dissociation of adsorbed BH3 into adsorbed BH2 and H on Cl-precovered Mo(110) (8.9 Cl atoms per nm²), 1.12 nm² cell; optB88-vdW//rev-vdW-DF2 (remark: the same calculation in rev-vdW-DF2 missed its lab check on clean surfaces' barriers; the layer rearranges into a higher form than its reference, and a lower one may exist); forward activation barrier from the adsorbed reactant: 0.35 eV; reverse activation barrier from the separately adsorbed products: 0.54 eV
the reaction dmpd* → CH3C(CH2)CC(CH2)CH3* + H* on Ru(10-11), dmpd: 2,4-dimethylpentadienyl; r2SCAN+rVV10//rev-vdW-DF2 (remark: the same calculation in rev-vdW-DF2 missed its lab check); forward activation barrier from the adsorbed reactant: 0.31 eV